Computed values

DFT-r2SCAN gives a (101̄1) slab of Pd₃B [P6₃22] (terminated by Pd over Pd and B) a work function Φ of 4.81 eV.
DFT-r2SCAN predicts that the (10-11) surface of TaCr2 [P63/mmc] (ending in half a plane of Ta over 2 Cr) has a work function Φ of 4.44 eV.
DFT-r2SCAN gives the (01-12) surface of SrCa2LaAu4 [R-3m] (ending in half a plane of Ca over 2 Au) a work function Φ of 2.76 eV.
DFT-r2SCAN gives a (001) slab of Ga₅Pd [I4/mcm] (terminated by 2 Ga over Pd) a work function Φ of 4.31 eV.
DFT-r2SCAN gives the (0001) surface of HfFeGe [P-62m] (ending in Fe3Ge2 over Hf3Ge) a work function Φ of 4.37 eV.
DFT-r2SCAN gives the (011) surface of WMoFeB2 [Imm2] (ending in half a plane of Fe over MoB) a work function Φ of 4.03 eV.
DFT-r2SCAN gives the (111) surface of BaIrP [P213] (ending in half a plane of Ba over Ir) a work function Φ of 3.16 eV.
r²SCAN+rVV10 predicts that a (001) slab of AgCuBaSb₂ [P4/nmm] (terminated by Cu over 2 Sb) has a work function Φ of 4.40 eV.
DFT-r2SCAN predicts that a (110) slab of Au₂MgY [Fm3̄m] (terminated by Au2MgY over Au2MgY) has a work function Φ of 3.44 eV.
DFT-r2SCAN predicts that the (001) surface of La4NiSi3 [Pmm2] (ending in La over Si, Si, La and La) has a work function Φ of 2.27 eV.
DFT-r2SCAN predicts that a (001) slab of Cu₄Sc₃Si₄ [Immm] (terminated by a half layer of Sc over ScSi₂) has a work function Φ of 2.85 eV.
DFT-r2SCAN predicts that a (101̄0) slab of Sn₃CuZr₅ [P6₃/mcm] (terminated by Sn over Zr) has a work function Φ of 4.32 eV.
DFT-r2SCAN gives a (111) slab of Ni₈N [Fm3̄m] (terminated by a half layer of N over 4 Ni) a work function Φ of 5.16 eV.
DFT-r2SCAN predicts that a (110) slab of Ta₂ZrC [Cmmm] (terminated by a half layer of Zr over Ta) has a work function Φ of 3.63 eV.
DFT-r2SCAN predicts that a (001) slab of MoSi2-type PdZr₂ [I4/mmm] (terminated by Zr over Zr) has a work function Φ of 3.64 eV.
DFT-r2SCAN predicts that a (101) slab of PtBaGe₃ [I4mm] (terminated by a half layer of Ba over Ge and Pt) has a work function Φ of 2.61 eV.
DFT-r2SCAN gives a (101̄1) slab of SnInZr₆ [P6̄m2] (terminated by 2 Zr over 2 Zr and ZrIn) a work function Φ of 3.50 eV.
DFT-r2SCAN gives a (0001) slab of SnCuTi [P6₃mc] (terminated by Sn over Cu) a work function Φ of 4.36 eV.
DFT-r2SCAN gives the (100) surface of C15 LuFe2 [Fd-3m] (ending in Lu over 2 Fe) a work function Φ of 3.05 eV.
DFT-r2SCAN gives a (100) slab of Rh₃ScC [Pm3̄m] (terminated by Rh₂C over ScRh) a work function Φ of 5.32 eV.
DFT-r2SCAN predicts that a (101̄1) slab of Hf₅Ge₃ [P6₃/mcm] (terminated by Ge over Hf) has a work function Φ of 3.71 eV.
DFT-r2SCAN gives a (001) slab of RhEuSi₃ [I4mm] (terminated by Rh over 2 Si) a work function Φ of 4.45 eV.
r²SCAN+rVV10 predicts that the (201) surface of Ca3YSe4 [Cmmm] (ending in Ca3YSe4 over Ca3YSe4) has a work function Φ of 2.27 eV.
DFT-r2SCAN gives a (101̄0) slab of silver subfluoride (Ag₂F) [P3̄m1] (terminated by Ag over F) a work function Φ of 4.89 eV.
DFT-r2SCAN gives the (100) surface of La5Sn2O12 [C2/m] (ending in half a plane of O over LaSn2O4) a work function Φ of 3.84 eV.
DFT-r2SCAN gives a (112) slab of Al₇Ba₂Si [P4̄m2] (terminated by 2 Al over Ba₂Al₃Si) a work function Φ of 3.59 eV.
DFT-r2SCAN gives a (211) slab of filled skutterudite Ru₄SrSb₁₂ (terminated by Sb over Sb and Sb) a work function Φ of 4.57 eV.
DFT-r2SCAN gives the (112) surface of UIrGa5 [P4/mmm] (ending in 2 Ga over UIrGa) a work function Φ of 4.24 eV.
DFT-r2SCAN predicts that a (100) slab of Zn₄SrGe₃ [P4/mmm] (terminated by SrZn₂Ge over Zn₂Ge₂) has a work function Φ of 3.54 eV.
DFT-r2SCAN gives the (001) surface of TaNb2Mn3 [P4/mmm] (ending in Mn over Ta) a work function Φ of 3.80 eV.
DFT-r2SCAN gives a (112̄1) slab of SnCuEr [P6₃/mmc] (terminated by CuSn over Er) a work function Φ of 4.31 eV.
DFT-r2SCAN predicts that the (100) surface of Ca2Rh2Ga3Sn [Cm] (ending in Ca over 2 Ga) has a work function Φ of 2.49 eV.